r²SCAN+rVV10 predicts that the reaction GeH3Cl(g) → GeH3* + Cl* (dissociative adsorption) at two neighbouring rebonded atoms at a step's foot (bare Si and bare Si) on otherwise H-terminated Si(001)-(2×1) with rebonded SB steps (4.73 nm² supercell) (remark: this method missed its lab check on barriers; a lower path may exist) has an activation barrier (from the adsorbed state) of 0.12 eV, a transition-state energy (relative to the separated reactants) of -0.29 eV, a reverse barrier of 2.65 eV and an overall barrier (largest rise from any state to a later one) of 0.12 eV.